First-principles data

With PBEsol, we obtain for Nb2ZrCr [Cmmm] a cell volume per atom of 17 Å^3/atom.